DFT results

CsBiMgSe<sub>3</sub> [P2<sub>1</sub>/m]
functional: r2SCAN+rVV10
V/N: 34 Å3/atom